{"compound": "the reaction Ir(EtCp)(chd)(g) + 13/2 N2H4(g) → Ir(s) + 13 HCN(g) + 15 H2(g)", "system": "chd: 1,3-cyclohexadiene", "method": "CCSD(T) with measured sublimation enthalpies", "reaction enthalpy at 298 K [eV]": 9.27}
{"compound": "reaction MoO2Cl2(g) + 3/2 HCHO(g) → Mo(s) + 3/2 CO2(g) + 2 HCl(g) + 1/2 H2O(g)", "method": "ωB97M(2) with measured sublimation enthalpies", "remark": "the same calculation in ωB97M-V missed its lab check", "reaction enthalpy at 298 K [eV]": -0.87}
{"compound": "reaction Ru(Me-amd)2(CO)2(g) + 2 H2(g) → Ru(s) + 2 CH3CHNCH3(g) + C2H2(g) + 2 CO(g) + 2 NH3(g)", "system": "Me-amd: N,N'-dimethylacetamidinate", "method": "CCSD(T) with measured sublimation enthalpies", "reaction enthalpy at 298 K [eV]": 2.55}
{"compound": "the reaction CoH(PF3)4(g) + 1/2 AlCl3(g) → Co(s) + 1/2 AlCl(g) + 4 PF3(g) + HCl(g)", "method": "ωB97M(2) with measured sublimation enthalpies", "remark": "the same calculation in ωB97M-V missed its lab check", "reaction enthalpy at 298 K [eV]": 5.81}
{"compound": "reaction NbH3Cp2(g) + 2 SiH3CH3(g) → NbSi2(s) + 2 CpH(g) + 5/2 H2(g) + 2 CH4(g)", "method": "ωB97M-V with measured sublimation enthalpies and rev-vdW-DF2's formation energy of the solid", "remark": "this method missed its lab check", "reaction enthalpy at 298 K [eV]": -1.53}
{"compound": "reaction 5 [AlH(CH3)2]2(g) + TiI4(g) → TiAl2(s) + 4 Al(CH3)3(g) + 4 Al(CH3)2I(g) + 5 H2(g)", "method": "ωB97M-V with measured sublimation enthalpies and rev-vdW-DF2's formation energy of the solid", "remark": "this method missed its lab check", "reaction enthalpy at 298 K [eV]": 0.51}
{"compound": "the reaction 3 Al(CH3CH(CH2)CH3)3(g) + Ti(C6H6)2(g) → Al3Ti(s) + 2 C6H6(g) + 9 CH3C(CH2)CH3(g) + 9/2 H2(g)", "method": "ωB97M-V with measured sublimation enthalpies and rev-vdW-DF2's formation energy of the solid", "remark": "this method missed its lab check", "reaction enthalpy at 298 K [eV]": 3.87}
{"compound": "the reaction TaI5(g) + 7/3 [AlI3]2(g) + 7 H2(g) → Al3Ta(s) + 5/3 AlI3(g) + 14 HI(g)", "method": "ωB97M(2) with measured sublimation enthalpies and rev-vdW-DF2's formation energy of the solid", "remark": "the same calculation in ωB97M-V missed its lab check", "reaction enthalpy at 298 K [eV]": 13.18}
{"compound": "the reaction 3 Ni(EtCp)2(g) + AlCl3(g) → Ni3Al(s) + 6 cyclo[C(CHCH3)CHCHCHCH](g) + 3/2 H2(g) + 3 HCl(g)", "method": "ωB97M(2) with measured sublimation enthalpies and rev-vdW-DF2's formation energy of the solid", "remark": "the same calculation in ωB97M-V missed its lab check", "reaction enthalpy at 298 K [eV]": 8.83}
{"compound": "the reaction Co(iPr-dad)2(g) + 3/2 Si2Cl6(g) → CoSi(s) + 2 SiCl2(g) + 2 CH3CN(g) + 3/2 C2H4(g) + 9/2 C2H2(g) + 5 HCl(g) + 2 NH3(g)", "system": "iPr-dad: 1,4-diisopropyl-1,4-diazabutadiene", "method": "ωB97M(2) with measured sublimation enthalpies and rev-vdW-DF2's formation energy of the solid", "remark": "the same calculation in ωB97M-V missed its lab check", "reaction enthalpy at 298 K [eV]": 18.06}
{"compound": "reaction Co(acac)2(g) + 2 SiH4(g) → CoSi2(s) + 2 CH3CCH(g) + C2H4(g) + 2 CO(g) + 3 H2(g) + 2 H2O(g)", "system": "acac: acetylacetonate", "method": "ωB97M(2) with measured sublimation enthalpies and rev-vdW-DF2's formation energy of the solid", "remark": "the same calculation in ωB97M-V missed its lab check", "reaction enthalpy at 298 K [eV]": 3.39}
{"compound": "reaction 19/3 AlI3(g) + 5 NiCl2(g) → Ni5Al3(s) + 10/3 AlCl3(g) + 19/2 I2(g)", "method": "ωB97M-V with measured sublimation enthalpies and rev-vdW-DF2's formation energy of the solid", "remark": "this method missed its lab check", "reaction enthalpy at 298 K [eV]": -1.78}
{"compound": "reaction 6 Al(CH3CH(CH2)CH3)3(g) + 1/2 [ScCl3]2(g) → Al3Sc(s) + 3 Al(CH3CH(CH2)CH3)2Cl(g) + 12 CH3C(CH2)CH3(g) + 6 H2(g)", "method": "ωB97M-V with measured sublimation enthalpies and rev-vdW-DF2's formation energy of the solid", "remark": "this method missed its lab check", "reaction enthalpy at 298 K [eV]": 7.87}
{"compound": "reaction 31/2 [NiCl2]2(g) + 7 H2(g) + 12 SiH4(g) → Ni31Si12(s) + 62 HCl(g)", "method": "ωB97M(2) with measured sublimation enthalpies and rev-vdW-DF2's formation energy of the solid", "remark": "the same calculation in ωB97M-V missed its lab check", "reaction enthalpy at 298 K [eV]": -34.50}
{"compound": "the reaction 2 Ni(CH2CHCH2)Cp(g) + 1/2 Si2Cl6(g) + 11/10 H2(g) → Ni2Si(s) + 16/5 CpH(g) + 3 HCl(g)", "method": "ωB97M(2) with measured sublimation enthalpies and rev-vdW-DF2's formation energy of the solid", "remark": "the same calculation in ωB97M-V missed its lab check", "reaction enthalpy at 298 K [eV]": 2.67}
{"compound": "reaction Rh(acac)(cod)(g) + 53/2 O3(g) → Rh(s) + 13 CO2(g) + 7 H2(g) + 53/2 O2(g) + 5/2 H2O(g)", "system": "acac: acetylacetonate, cod: 1,5-cyclooctadiene", "method": "ωB97M(2) with measured sublimation enthalpies", "remark": "the same calculation in ωB97M-V missed its lab check", "reaction enthalpy at 298 K [eV]": -104.31}
{"compound": "reaction Pt(CH3)2(CO)2(g) + 1/2 Si2H6(g) → PtSi(s) + 2 CO(g) + 3/2 H2(g) + 2 CH3(g)", "method": "ωB97M-V with measured sublimation enthalpies and rev-vdW-DF2's formation energy of the solid", "remark": "this method missed its lab check", "reaction enthalpy at 298 K [eV]": 1.26}
{"compound": "reaction TiCl₄(g) + 8 SiH₃Cl(g) → TiSi₂(s) + 6 SiCl₂(g) + 12 H₂(g), per TiCl₄ consumed", "method": "CCSD(T) with measured sublimation enthalpies and rev-vdW-DF2's formation energy of the solid", "reaction enthalpy at 298 K [eV]": 7.79}
{"compound": "conversion of WO₂Cl₂(g) + 5 SiH₄(g) into WSi₂(s) + SiCl₂(g) + 2 SiO(g) + 10 H₂(g)", "method": "ωB97M-V with measured sublimation enthalpies and rev-vdW-DF2's formation energy of the solid", "remark": "this method missed its lab check", "reaction enthalpy at 298 K [eV]": 0.90}
{"compound": "reaction Ru(acac)2(CO)2(g) + SiCl4(g) + 9 H2(g) → RuSi(s) + 5 C2H4(g) + 2 CO(g) + 4 HCl(g) + 4 H2O(g)", "system": "acac: acetylacetonate", "method": "ωB97M(2) with measured sublimation enthalpies and rev-vdW-DF2's formation energy of the solid", "remark": "the same calculation in ωB97M-V missed its lab check", "reaction enthalpy at 298 K [eV]": 3.98}
{"compound": "MoF₅(g) + 13/4 SiH₃N(CH₃)₂(g) → MoSi₂(s) + 5/4 SiF₄(g) + 13/4 CH₃NCH₂(g) + 13/2 H₂(g)", "method": "ωB97M-V with measured sublimation enthalpies and rev-vdW-DF2's formation energy of the solid", "remark": "this method missed its lab check", "reaction enthalpy at 298 K [eV]": -4.43}
{"compound": "deposition of NiSi₂(s) from Ni(PF₃)₄(g) and 2 SiH₃CH₃(g), releasing 4 PF₃(g), 2 H₂(g) and 2 CH₄(g)", "method": "ωB97M(2) with measured sublimation enthalpies and rev-vdW-DF2's formation energy of the solid", "remark": "the same calculation in ωB97M-V missed its lab check", "reaction enthalpy at 298 K [eV]": 1.93}
{"compound": "reaction 2 RuH2(PF3)4(g) + 3 SiH4(g) → Ru2Si3(s) + 8 PF3(g) + 8 H2(g)", "method": "ωB97M-V with measured sublimation enthalpies and rev-vdW-DF2's formation energy of the solid", "remark": "this method missed its lab check", "reaction enthalpy at 298 K [eV]": 0.35}
{"compound": "reaction 3 Ir(CH2CHCH2)(CO)3(g) + SiHCl3(g) + 5/2 H2(g) → Ir3Si(s) + 3 CH3CHCH2(g) + 9 CO(g) + 3 HCl(g)", "method": "ωB97M-V with measured sublimation enthalpies and rev-vdW-DF2's formation energy of the solid", "remark": "this method missed its lab check", "reaction enthalpy at 298 K [eV]": 2.36}